Computed values

monoclinic Cd6TeSe5 [Cm] / r²SCAN0 / ΔE_mix vs. R3m CdSe and R3m CdTe 9.967 meV atom⁻¹